{"compound": "ZnO (space group P63mc) with 1.39% Nb occupancy of the Zn sites (5.9×10²⁰ Nb atoms per cm³)", "system": "periodic array of neutral dopants, at the undoped r2SCAN lattice, site symmetry m, no spin-orbit coupling", "method": "DFT (r2SCAN)", "remark": "the same calculation in HSE06 missed its lab check; another form is close in energy, and other methods may prefer it", "optical effective mass for E ∥ c (pure host, rigid bands, equal electron count) [m_0]": 0.457, "free-carrier optical mass for light polarized perpendicular to c (rigid-band host, equal electron concentration) [m_0]": 0.477}
{"compound": "rhombohedral Bi2Te3", "system": "Si_i", "method": "r2SCAN+rVV10", "r_min(Si–Te), charge state q = +4 [Å]": 2.51, "r_min(Si–Te), charge state q = +2 [Å]": 2.56}
{"compound": "regular O atom near the interface of nitrided SiO2 on the polar faces of 4H-SiC", "system": "1.5 Å into the amorphous SiO2 from interface 2, the C face, (000-1), of 4H-SiC against nitrided SiO2, total charge +1, reaction: H in a bond of the channel → H on the interface's O", "method": "HSE06 + transition-state theory with a kT/h prefactor", "remark": "one path at one site in one model; not checked against measurements", "log10(k_f/s⁻¹) with zero-point energy correction at 125 °C": 8.0, "log10(k_f/s⁻¹) with zero-point energy correction at 400 °C": 10.2, "log10(k_reverse [s⁻¹]) at 125 °C, incl. ZPE": -6.1, "log10(k_reverse [s⁻¹]) at 400 °C, incl. ZPE": 1.9}
{"compound": "lone Mn adatom at a square-microfaceted A step on Ru(0001)", "method": "transition-state theory on RPBE with PBEsol's prefactor", "remark": "the same calculation in r2SCAN+rVV10 missed its lab check on barriers", "hop frequency per pathway for crossing the descending step at 25 °C [s⁻¹]": 910000, "hop frequency per pathway for crossing the descending step at 100 °C [s⁻¹]": 1.8e+07, "hop frequency per pathway for crossing the descending step at 250 °C [s⁻¹]": 5.5e+08, "hop frequency per pathway for crossing the descending step at 400 °C [s⁻¹]": 3.7e+09}
{"compound": "C occupying one Si site near the interface between (0001)-oriented 4H-SiC and its Al2O3 overlayer", "system": "1.0 Å into the 4H-SiC from interface 1, the Si face, (0001), of 4H-SiC against Al2O3, at a site bonded to 3 C + 1 O", "method": "HISS", "remark": "one site in one model; one charge is only metastable; includes a wider rearrangement of the stack; the same calculation in HSE06 missed its lab check", "(0/-1) charge transition level above the VBM of 4H-SiC [eV]": 3.99}
{"compound": "monoclinic ZrO2", "system": "Si_Zr-Mg_Zr complex, charge -2, C1 symmetry", "method": "PBEsol at r2SCAN's lattice", "remark": "the structure may be metastable in r2SCAN", "mean separation of the defect's silicon atom from 3 neighbouring oxygen atoms [Å]": 1.652}
{"compound": "amorphous Ga-Zn oxide (Ga:Zn = 1:5)", "system": "O atom (of those within 4 Å) whose 1s level changes most at an O vacancy holding one H (charge +1)", "method": "HSE06 ΔSCF on r2SCAN geometries", "remark": "not checked against measurements; a learned potential made the glass; some sites include a lasting rearrangement of the glass", "intersite spread in the chemical shift of the O 1s photoelectron binding energy (1σ, 22 sites) [eV]": 0.55}
{"compound": "amorphous oxide with a metal composition of In:Ga:Zn = 4:1:1", "system": "O atom (of those within 4 Å) whose 1s level changes most at an O vacancy (charge +2)", "method": "r2SCAN ΔSCF", "remark": "not checked against measurements; a learned potential made the glass; without the cell's charged background, about 0.2 eV higher per unit of positive charge; some sites include a lasting rearrangement of the glass", "O 1s BE shift vs. the defect-free film's O mean (average of 31 sites) [eV]": 0.35, "O 1s BE shift vs. the defect-free film's O mean (lowest of 31 sites) [eV]": -0.74, "E_b(O 1s, highest of 31 sites) − E_b(O 1s, defect-free film mean) [eV]": 1.06, "mean O 1s binding-energy shift of the 5 sites coordinated by 2 In and 1 Ga, referenced to the mean for O in the defect-free film [eV]": 0.49, "mean O 1s core-level binding-energy shift over the 4 sites bonded to 2 In, 1 Ga and 1 Zn (relative to the O mean in the defect-free film) [eV]": 0.70, "ΔE_B(O 1s) relative to the O average in the defect-free film (mean of the 5 sites coordinated to 3 In) [eV]": 0.07}
{"compound": "a free-standing (001) film of 6 cation layers cut from antipolar orthorhombic (Pbca) Hf0.5Zr0.5O2", "system": "indexed on a 10.0 × 5.2 × 5.1 Å cell, Hf and Zr in alternate planes, bare, doped with 2 N for O and 1 O vacancy per 53 Å² cell, dopants in the outermost cation layer", "method": "PBEsol on r2SCAN+rVV10 geometries", "remark": "the same calculation in r2SCAN+rVV10 missed its lab check; includes a lasting rearrangement of the host; the doped film is only metastable with the dopants in the middle; includes a lasting rearrangement of the host with the dopants in the middle; includes a rearrangement of a face with the dopants in the middle", "dopant segregation energy with respect to the film centre (negative if favourable) [eV per N]": -0.472}
{"compound": "reactant complex of the gas-phase oxidative addition Ru(Me-amd)2(CO) + Si2H6 → Ru(Me-amd)2(SiH3)2(CO)", "system": "singlet; Me-amd: N,N'-dimethylacetamidinate", "method": "PW6B95-D3(BJ)//ωB97X-D3(BJ)", "remark": "not checked against measurements", "enthalpy relative to the separated reactants at 298 K [kJ mol⁻¹]": -99.2}
{"compound": "Sc-terminated ScSi(010) surface with one Sc atom at 2.6 Å depth replaced by Ga", "system": "axes c < a < b", "method": "BEEF-vdW on rescaled rev-vdW-DF2 geometries", "remark": "the same calculation in rev-vdW-DF2 missed its lab check on pure metals; run without spin, though it may be magnetic; reference state: run without spin, though it may be magnetic", "ΔE_seg (this site minus the equivalent site at 4.8 Å depth) [eV]": -0.05}
{"compound": "second transition state in the aqueous cleavage of the Si-O bond of Si(OH)3-OH by HF with H3PO4", "system": "3 further explicit waters, etchant at 1 mol/L, its parts already together, associative path; at this point: H transfer", "method": "ωB97M-V/SMD//B3LYP-D4", "Si-O Wiberg bond order (bond to the leaving group)": 0.67}